r2SCAN+rVV10 run on Ni_5 cluster on monolayer MoSe2, most favorable lying-down configuration finished: closest Ni···Ni contact within the cluster = 3.21 Å, shortest interatomic distance to Se in the surface = 2.18 Å, cluster charge by Bader (QTAIM) partitioning = 1.07 e, total Hirshfeld spin moment of the cluster = 0.0 μB, adhesion energy relative to the free cluster frozen in its supported geometry (positive = bound) = 10.25 eV
r2SCAN+rVV10 run on supported Ni cluster of 2 atoms on α-SiO2(101) (cristobalite) with 4.9 single SiOH/nm², most favorable lying-down configuration (remark: may include a change of the surface itself) finished: closest Ni···Ni contact within the cluster = 2.13 Å, shortest interatomic distance to O in the surface = 1.99 Å, cluster charge by Bader (QTAIM) partitioning = 0.12 e, total Hirshfeld spin moment of the cluster = 2.0 μB, adhesion energy relative to the free cluster frozen in its supported geometry (positive = bound) = 1.47 eV
r2SCAN+rVV10 run on a 3-atom Ni cluster on bare NiAl(110), lowest heaped or upright form finished: closest Ni···Ni contact within the cluster = 2.28 Å, shortest interatomic distance to Ni in the surface = 2.32 Å, cluster charge by Bader (QTAIM) partitioning = -1.34 e, total Hirshfeld spin moment of the cluster = 2.6 μB, adhesion energy relative to the free cluster frozen in its supported geometry (positive = bound) = 5.28 eV
r2SCAN+rVV10 run on a 6-atom Ni cluster on monolayer h-BN, lowest heaped or upright form finished: closest Ni···Ni contact within the cluster = 2.30 Å, shortest interatomic distance to N in the surface = 2.03 Å, cluster charge by Bader (QTAIM) partitioning = 0.20 e, total Hirshfeld spin moment of the cluster = 6.2 μB, adhesion energy relative to the free cluster frozen in its supported geometry (positive = bound) = 1.38 eV
r2SCAN+rVV10 run on a 6-atom Ni cluster on a free monolayer of MoS2, with one top S in 16 missing, lowest heaped or upright form finished: closest Ni···Ni contact within the cluster = 2.28 Å, shortest interatomic distance to S in the surface = 2.11 Å, cluster charge by Bader (QTAIM) partitioning = 0.68 e, total Hirshfeld spin moment of the cluster = 2.5 μB, adhesion energy relative to the free cluster frozen in its supported geometry (positive = bound) = 7.72 eV
DFT-PBEsol run on supported Ni_4 cluster on the θ-TaN(0001) surface with a complete NH layer in the next N positions, minimum-energy piled-up or vertical arrangement (remark: an idealized termination) finished: closest Ni···Ni contact within the cluster = 2.34 Å, shortest interatomic distance to N in the surface = 1.90 Å, cluster charge by Bader (QTAIM) partitioning = 0.90 e, total Hirshfeld spin moment of the cluster = 1.3 μB, adhesion energy relative to the free cluster frozen in its supported geometry (positive = bound) = 5.10 eV
r2SCAN+rVV10 run on supported Ni_3 cluster on bare InP(110), lowest-energy isomer located, incl. any surface reaction (remark: an atom lies within the surface; it reacts with the surface, and a lower structure may well be missing) finished: closest Ni···Ni contact within the cluster = 2.45 Å, shortest interatomic distance to P in the surface = 2.16 Å, cluster charge by Bader (QTAIM) partitioning = 0.17 e, total Hirshfeld spin moment of the cluster = 0.0 μB, adhesion energy relative to the free cluster frozen in its supported geometry (positive = bound) = 9.20 eV
r2SCAN+rVV10 run on adsorbed Ni cluster of size n = 5 on Ta(110), most favorable lying-down configuration finished: closest Ni···Ni contact within the cluster = 2.67 Å, shortest interatomic distance to Ta in the surface = 2.41 Å, cluster charge by Bader (QTAIM) partitioning = -2.92 e, total Hirshfeld spin moment of the cluster = 0.0 μB, adhesion energy relative to the free cluster frozen in its supported geometry (positive = bound) = 19.43 eV
DFT-PBEsol run on a 4-atom Ni cluster on bare tetragonal W2N(001), of the β-Mo2N type, lowest flat-lying form (remark: the surface is metastable, as it has a lower form) finished: closest Ni···Ni contact within the cluster = 2.42 Å, shortest interatomic distance to N in the surface = 1.85 Å, cluster charge by Bader (QTAIM) partitioning = -0.67 e, total Hirshfeld spin moment of the cluster = 0.0 μB, adhesion energy relative to the free cluster frozen in its supported geometry (positive = bound) = 12.18 eV
r2SCAN+rVV10 run on a 3-atom Ni cluster on bare WC(0001), ending in W, lowest heaped or upright form finished: closest Ni···Ni contact within the cluster = 2.32 Å, shortest interatomic distance to W in the surface = 2.41 Å, cluster charge by Bader (QTAIM) partitioning = -0.76 e, total Hirshfeld spin moment of the cluster = 1.7 μB, adhesion energy relative to the free cluster frozen in its supported geometry (positive = bound) = 7.61 eV
r2SCAN+rVV10 run on Ni_6 on TiN(111):NH, with NH in all sites of the next N layer, most favorable lying-down configuration (remark: a lower flat form between the capping groups may have been missed; an idealized termination) finished: closest Ni···Ni contact within the cluster = 2.22 Å, shortest interatomic distance to H in the surface = 2.15 Å, cluster charge by Bader (QTAIM) partitioning = -0.30 e, total Hirshfeld spin moment of the cluster = 5.1 μB, adhesion energy relative to the free cluster frozen in its supported geometry (positive = bound) = 1.62 eV
r2SCAN+rVV10 run on supported Ni_4 cluster on bare ZrN(100), minimum-energy piled-up or vertical arrangement finished: closest Ni···Ni contact within the cluster = 2.26 Å, shortest interatomic distance to N in the surface = 1.85 Å, cluster charge by Bader (QTAIM) partitioning = -1.08 e, total Hirshfeld spin moment of the cluster = 1.7 μB, adhesion energy relative to the free cluster frozen in its supported geometry (positive = bound) = 8.58 eV
r2SCAN+rVV10 run on supported Ni_5 cluster on bare GaN(10-10), most favorable lying-down configuration finished: closest Ni···Ni contact within the cluster = 2.29 Å, shortest interatomic distance to N in the surface = 1.85 Å, cluster charge by Bader (QTAIM) partitioning = 0.76 e, total Hirshfeld spin moment of the cluster = 3.9 μB, adhesion energy relative to the free cluster frozen in its supported geometry (positive = bound) = 10.42 eV
r2SCAN+rVV10 run on a 4-atom Ni cluster on hydroxylated α-Al2O3(0001), with 15.3 bridging OH per nm², lowest heaped or upright form finished: closest Ni···Ni contact within the cluster = 2.24 Å, shortest interatomic distance to O in the surface = 1.97 Å, cluster charge by Bader (QTAIM) partitioning = 0.00 e, total Hirshfeld spin moment of the cluster = 3.9 μB, adhesion energy relative to the free cluster frozen in its supported geometry (positive = bound) = 2.67 eV
r2SCAN+rVV10 run on cluster of 2 Ni atoms on a single layer of 1T-SnS2, lowest-energy isomer located, incl. any surface reaction (remark: an atom lies within the surface; it reacts with the surface, and a lower structure may well be missing) finished: closest Ni···Ni contact within the cluster = 2.46 Å, shortest interatomic distance to S in the surface = 2.11 Å, cluster charge by Bader (QTAIM) partitioning = 0.49 e, total Hirshfeld spin moment of the cluster = 0.0 μB, adhesion energy relative to the free cluster frozen in its supported geometry (positive = bound) = 6.60 eV
r2SCAN+rVV10 run on adsorbed Ni cluster of size n = 3 on Al(111), most favorable lying-down configuration finished: closest Ni···Ni contact within the cluster = 2.40 Å, shortest interatomic distance to Al in the surface = 2.25 Å, total Hirshfeld spin moment of the cluster = 0.0 μB, adhesion energy relative to the free cluster frozen in its supported geometry (positive = bound) = 8.65 eV
DFT-PBEsol run on adsorbed Ni cluster of size n = 5 on Ti(0001), minimum-energy piled-up or vertical arrangement (remark: the program warned about an electronic state; the slab's magnetism may be an artefact) finished: closest Ni···Ni contact within the cluster = 2.28 Å, shortest interatomic distance to Ti in the surface = 2.30 Å, total Hirshfeld spin moment of the cluster = 0.0 μB, adhesion energy relative to the free cluster frozen in its supported geometry (positive = bound) = 14.95 eV
DFT-PBEsol run on 4-atom Ni cluster on clean beta-phase Mo2N(001), minimum-energy piled-up or vertical arrangement finished: closest Ni···Ni contact within the cluster = 2.25 Å, shortest interatomic distance to N in the surface = 1.85 Å, cluster charge by Bader (QTAIM) partitioning = -0.32 e, total Hirshfeld spin moment of the cluster = 0.8 μB, adhesion energy relative to the free cluster frozen in its supported geometry (positive = bound) = 9.09 eV
r2SCAN+rVV10 run on a 5-atom Ni cluster on bare β-Si3N4(0001), lowest flat-lying form (remark: the surface is metastable, as it has a lower form) finished: closest Ni···Ni contact within the cluster = 2.38 Å, shortest interatomic distance to N in the surface = 1.89 Å, cluster charge by Bader (QTAIM) partitioning = 1.51 e, total Hirshfeld spin moment of the cluster = 3.4 μB, adhesion energy relative to the free cluster frozen in its supported geometry (positive = bound) = 15.58 eV
r2SCAN+rVV10 run on adsorbed Ni cluster of size n = 6 on Cu(100), minimum-energy piled-up or vertical arrangement finished: closest Ni···Ni contact within the cluster = 2.30 Å, shortest interatomic distance to Cu in the surface = 2.34 Å, cluster charge by Bader (QTAIM) partitioning = -0.01 e, total Hirshfeld spin moment of the cluster = 5.2 μB, adhesion energy relative to the free cluster frozen in its supported geometry (positive = bound) = 11.45 eV
r2SCAN+rVV10 run on supported Ni_6 cluster on bare MgO(100), minimum-energy piled-up or vertical arrangement finished: closest Ni···Ni contact within the cluster = 2.27 Å, shortest interatomic distance to O in the surface = 1.96 Å, cluster charge by Bader (QTAIM) partitioning = -0.45 e, total Hirshfeld spin moment of the cluster = 4.3 μB, adhesion energy relative to the free cluster frozen in its supported geometry (positive = bound) = 4.43 eV
r2SCAN+rVV10 run on adsorbed Ni cluster of size n = 4 on Ag(111), minimum-energy piled-up or vertical arrangement finished: closest Ni···Ni contact within the cluster = 2.26 Å, shortest interatomic distance to Ag in the surface = 2.58 Å, cluster charge by Bader (QTAIM) partitioning = 0.24 e, total Hirshfeld spin moment of the cluster = 3.7 μB, adhesion energy relative to the free cluster frozen in its supported geometry (positive = bound) = 5.80 eV